First-principles data

ordered Zr0.5Ti0.5S2 in P21/m, (010) surface plane, 3.7 Å film by PBEsol => surface energy per unit area 0.37 J m⁻²
Y2CH2 in P-3m1, (11-20) surface plane, 3.6 Å film by r²SCAN (remark: doubtful: it includes the strain energy of another functional's geometry) => surface energy per unit area 1.32 J m⁻²
HfFeSe in F-43m, (110) surface plane, 6.1 Å film by PBE (remark: doubtful) => surface energy per unit area 1.31 J m⁻²
TaW2N3 in P-62m, (10-10) surface plane, 12.9 Å film by PBE (remark: doubtful: it includes the strain energy of another functional's geometry) => surface energy per unit area 1.96 J m⁻²
In2PSb in P3m1, (11-20) surface, 4.4 Å film by PET-MAD-S 1.6 (machine-learned potential) => surface energy per unit area 0.39 J m⁻²
ordered W0.5Mo0.5C in P-3m1, (10-10) surface plane, 10.1 Å film by revPBE (remark: doubtful: it includes the strain energy of another functional's geometry) => surface energy per unit area 2.15 J m⁻²
Li3Al2 in R-3m, (0001) surface plane, 14.0 Å film by optB88-vdW (remark: doubtful: it includes the strain energy of another functional's geometry) => surface energy per unit area 1.91 J m⁻²
L21 VMn2Al, (110) surface plane, 10.1 Å film by PBEsol (remark: doubtful) => surface energy per unit area 2.79 J m⁻²
zinc-blende ZnSe, (110) surface plane, 12.2 Å film by r²SCAN (remark: doubtful: it includes the strain energy of another functional's geometry) => surface energy per unit area 0.42 J m⁻²; vs measured: surface energy 0.6 J/m² ((110) face, fracture energy, fracture experiments)
Na2LiN3O6 in Imm2, (010) surface plane, 15.4 Å film by revPBE (remark: doubtful: it includes the strain energy of another functional's geometry) => surface energy per unit area 0.15 J m⁻²
L12 PdCu3 in Pm-3m, (111) surface, 4.3 Å film by LDA (remark: doubtful: it includes the strain energy of another functional's geometry) => surface energy per unit area 2.00 J m⁻²
Sn3SeTe2 in P-3m1, (10-10) surface plane, 15.1 Å film by LDA (remark: doubtful: it includes the strain energy of another functional's geometry) => surface energy per unit area 0.48 J m⁻²
NiZnSn2 in P-3m1, (10-10) surface plane, 7.2 Å film by PBEsol => surface energy per unit area 1.00 J m⁻²
CoAl3 in P4/mmm, (110) surface plane, 7.8 Å film by PBE => surface energy per unit area 1.62 J m⁻²
ordered Mg0.8Zn0.2O in Immm, (001) surface plane, 22.6 Å film by rigid-ion Morse (force field) => surface energy per unit area 2.04 J m⁻²
In2Ga2As3Sb in Cm, (010) surface plane, 8.5 Å film by PET-OMAD-S (machine-learned potential) => surface energy per unit area 0.48 J m⁻²
Ti5NbN6 in C2/m, (100) surface plane, 13.5 Å film by PBE (remark: doubtful: it includes the strain energy of another functional's geometry) => surface energy per unit area 2.69 J m⁻²
Ni2AuSn in Cmcm, (001) surface, 4.3 Å film by PBE (remark: doubtful: it includes the strain energy of another functional's geometry) => surface energy per unit area 0.87 J m⁻²
AuCuSn2 in P-6m2, (11-20) surface, 4.3 Å film by PBE => surface energy per unit area 0.61 J m⁻²
beta-Ge3N4 in P63/m, (0001) surface, 6.2 Å film by PET-MAD-S 1.6 (machine-learned potential) => surface energy per unit area 2.18 J m⁻²
GaAlAsSb in P3m1, (11-20) surface plane, 8.3 Å film by LDA => surface energy per unit area 0.64 J m⁻²
B2 AlPd in Pm-3m, (110) surface plane, 4.3 Å film by PW91 (remark: doubtful: it includes the strain energy of another functional's geometry) => surface energy per unit area 1.12 J m⁻²
CoNiAs2 in P-3m1, (11-20) surface, 3.6 Å film by PBEsol (remark: doubtful: it includes the strain energy of another functional's geometry) => surface energy per unit area 0.96 J m⁻²
MgZn5O6 in P31m, (10-10) surface plane, 9.7 Å film by PBEsol+D3 (remark: doubtful: it includes the strain energy of another functional's geometry) => surface energy per unit area 1.58 J m⁻²
CoPd in P-6m2, (11-20) surface plane, 7.9 Å film by MEAM (force field) => surface energy per unit area 2.05 J m⁻²
MnP-type NiGe, (001) surface plane, 8.6 Å film by PBEsol => surface energy per unit area 1.68 J m⁻²
LiBGeO4 in I-4, (100) surface plane, 9.1 Å film by PBE => surface energy per unit area 1.43 J m⁻²
beta-NaFeO2-type ZnGeN2, (100) surface plane, 8.3 Å film by PBE+D3(BJ) (remark: doubtful: it includes the strain energy of another functional's geometry) => surface energy per unit area 1.87 J m⁻²
L1₂-ordered AgPt3, (111) surface plane, 9.1 Å film by PBEsol => surface energy per unit area 1.54 J m⁻²
HfZrTi2O8 in Imm2, (100) surface, 10.1 Å film by SCAN (remark: doubtful: it includes the strain energy of another functional's geometry) => surface energy per unit area 1.11 J m⁻²
EuCo2Si2 in I4/mmm, (101) surface plane, 7.3 Å film by PET-OMat-S (machine-learned potential) => surface energy per unit area 1.67 J m⁻²
ordered Sc0.5Al0.5N in P3m1, (11-20) surface plane, 10.0 Å film by WC (remark: doubtful: it includes the strain energy of another functional's geometry) => surface energy per unit area 1.50 J m⁻²